[HSE06] YbAuSb(10-10) slab in P63mc, t_film = 4.0 Å (remark: doubtful): calculated Eg (direct) = 0.531 eV
[TASK] CaBe2N2 in I4/mcm, (100) surface, 5.5 Å film: calculated Eg (direct) = 3.225 eV
[PBEsol+D3(BJ)] SnSSe in C2/m, nanosheet, 2L: calculated Eg (direct) = 1.002 eV
[HSE06] durangite (NaAlAsO4F), (010) surface, t_film = 8.5 Å: calculated Eg (direct) = 1.623 eV
[r2SCAN+D3(BJ)] Ca2GaGeAs(010) slab in P21/m, t_film = 4.1 Å: calculated Eg (direct) = 0.803 eV
[HSEsol+SOC] CsRbAu2(110) slab in Amm2, t_film = 12.1 Å: calculated Eg (direct) = 0.826 eV
[LDA] InGa2B2Sb5(11-20) slab in R3m, t_film = 4.1 Å: calculated Eg (direct) = 1.194 eV
[HSE06] Ga2Al2N3P(11-20) slab in R3m, t_film = 6.5 Å: calculated Eg (direct) = 1.957 eV
[HSE06+D3] HBiSe2O6 in Cc, nanosheet, 3L: calculated Eg (direct) = 4.641 eV
[HISS] Ta2RuNiSi2(11-20) slab in R3m, t_film = 4.1 Å: calculated Eg (direct) = 0.356 eV
[HSE06] Rb2MgClBr3 in Immm, (100) surface, 10.0 Å film: calculated Eg (direct) = 5.028 eV
[HISS] Cd5S3Se2(010) slab in Imm2, t_film = 10.5 Å: calculated Eg (direct) = 2.688 eV
[AM05] chalcopyrite ZnSnN2 in I-42d: calculated Eg (direct) = 0.284 eV
[PBEsol] PbCdSnS3 in P3m1: calculated Eg (direct) = 0.353 eV
[PBEsol+D3(BJ)] AgZnGaSe3 in Cm, (010) surface, 10.0 Å film: calculated Eg (direct) = 1.276 eV
[HSE06] Cd3Zn2Se2Te3(11-20) slab in R3m, t_film = 4.4 Å: calculated Eg (direct) = 2.842 eV
[HSEsol] SrSbO2Cl in P21/m, (010) surface, 6.2 Å film: calculated Eg (direct) = 4.488 eV
[HSE06+D3] Hf2ZrS3Se3 in P31m, sheet, 3 layers: calculated Eg (direct) = 2.193 eV, harmonic average of the effective mass of holes over crystal directions = 0.225 mₑ
[HSE06+D3(BJ)] Po3Bi2 in R-3m, nanosheet, 2L: calculated Eg (direct) = 0.594 eV
[HSE06] Cd4ZnSSe4 in R3m: calculated Eg (direct) = 1.556 eV
[HSEsol] BSe in P-3m1: calculated Eg (direct) = 4.109 eV, harmonic average of the effective mass of holes over crystal directions = 0.614 mₑ
[HSE12] Rb2YScS4, slab cut parallel to the (11-20) plane, thickness ≈ 8 Å: calculated Eg (direct) = 3.651 eV
[r2SCAN] Ca3Ag2F8 in P2/m: calculated Eg (direct) = 2.794 eV
[HSE12] Hf3N4 (trihafnium tetranitride) in R-3m, (11-20) surface, t_film = 5.1 Å: calculated Eg (direct) = 1.742 eV [measured: bulk Hf3N4 (cubic (c-Hf3N4), I-43d): band gap = 1.8 eV]
[HSE03] AgCd2AlS4(100) slab in I-42m, t_film = 14.3 Å: calculated Eg (direct) = 2.116 eV
[HISS] CaCdPH(11-20) slab in P63mc, t_film = 6.3 Å: calculated Eg (direct) = 2.424 eV
[LDA] K2OsO2Cl4(101) slab in I4/mmm, t_film = 21.7 Å: calculated Eg (direct) = 1.552 eV
[rVV10] Bi5SbS2Te7 in Cm, sheet, 2 layers: calculated Eg (direct) = 0.581 eV
[r2SCAN] AgCl (silver monochloride), slab cut parallel to the (001) plane, roughly 8 Å in thickness, outermost Ag sites occupied by Na: calculated Eg (direct) = 4.114 eV
[sX-LDA] InGaAsSb(010) slab in Cm, t_film = 4.3 Å: calculated Eg (direct) = 1.803 eV
[HISS] GaSF in P3m1: calculated Eg (direct) = 5.177 eV
[PBEsol] RbKBrI in P4/mmm, (110) surface, 10.4 Å film: calculated Eg (direct) = 4.063 eV